- monoclinic C7H8ClN3O4 (space group Cc): r2SCAN+rVV10 E(VB) − E(VB−1) 0.00 eV